Calculated properties

1. Ba₂Sr₂SbBiO (space group Cm), 2:2 superlattice: r²SCAN hole mass (harmonic mean over directions) 0.310 m_e